{"formula": "TiMo (010)", "sg": "Cmmm", "case": "slab thickness = 18.4 Å", "xc": "EAM (force field)", "surface energy γ [J/m²]": 1.76}
{"formula": "zinc-blende InP", "sg": "F-43m", "case": "(110) surface, 8.3 Å film", "xc": "PW91", "remark": "doubtful: it includes the strain energy of another functional's geometry", "surface energy γ [J/m²]": 0.58, "observed": "surface energy 0.86 J/m² ((110) face, fracture surface energy)"}
{"formula": "GaAl3N4 (010)", "sg": "Cm", "case": "slab thickness = 7.8 Å", "xc": "DFT (LDA)", "remark": "doubtful: it includes the strain energy of another functional's geometry", "surface energy γ [J/m²]": 2.40}
{"formula": "KF (001)", "sg": "Fm-3m", "case": "slab thickness = 16.0 Å", "xc": "DFT-r2SCAN", "remark": "doubtful: it includes the strain energy of another functional's geometry", "surface energy γ [J/m²]": 0.22}
{"formula": "wurtzite GaP", "sg": "P63mc", "case": "(11-20) surface, 5.8 Å film", "xc": "MACE-MPA-0+D3(BJ) (machine-learned potential)", "surface energy γ [J/m²]": 0.91, "observed": "GaP (zinc-blende, F-43m): surface energy 1.9 J/m² ((110) face)"}
{"formula": "SrCaN (110)", "sg": "P2/m", "case": "slab thickness = 9.5 Å", "xc": "DFT-PBEsol", "surface energy γ [J/m²]": 0.59}
{"formula": "Ti2SiGe (010)", "sg": "P-6m2", "case": "slab thickness = 7.0 Å", "xc": "DFT-r2SCAN", "remark": "doubtful: it includes the strain energy of another functional's geometry", "surface energy γ [J/m²]": 1.78}
{"formula": "Pt2Ni3 (001)", "sg": "C2/m", "case": "slab thickness = 4.1 Å", "xc": "PET-OMat-S (machine-learned potential)", "surface energy γ [J/m²]": 2.15}
{"formula": "TaNb2N3", "sg": "Amm2", "case": "(010) surface, 7.4 Å film", "xc": "DFT-PBE", "surface energy γ [J/m²]": 2.92}
{"formula": "CdZnTe2 (11-20)", "sg": "P3m1", "case": "slab thickness = 11.3 Å", "xc": "DFT-PBE", "surface energy γ [J/m²]": 0.15}
{"formula": "SrAl4 (100)", "sg": "I4/mmm", "case": "slab thickness = 6.6 Å", "xc": "DFT-r2SCAN", "surface energy γ [J/m²]": 0.92}
{"formula": "SrCaPBr (110)", "sg": "P4/mmm", "case": "slab thickness = 6.1 Å", "xc": "DFT (LDA)", "remark": "doubtful: it includes the strain energy of another functional's geometry", "surface energy γ [J/m²]": 0.41}
{"formula": "C54 TiGe2", "sg": "Fddd", "case": "(100) surface, 5.0 Å film", "xc": "DFT-r2SCAN", "remark": "doubtful: it includes the strain energy of another functional's geometry", "surface energy γ [J/m²]": 1.47}
{"formula": "Al3Sn", "sg": "I4/mmm", "case": "(100) surface, 8.5 Å film", "xc": "DFT-r2SCAN", "remark": "doubtful: it includes the strain energy of another functional's geometry", "surface energy γ [J/m²]": 0.61}
{"formula": "In3GaN3As (11-20)", "sg": "P3m1", "case": "slab thickness = 3.6 Å", "xc": "revPBE+D3(BJ)", "remark": "doubtful: it includes the strain energy of another functional's geometry", "surface energy γ [J/m²]": 0.79}
{"formula": "Ti4CN (100)", "sg": "Cmmm", "case": "slab thickness = 10.6 Å", "xc": "PET-MAD-S 1.6 (machine-learned potential)", "surface energy γ [J/m²]": 2.69}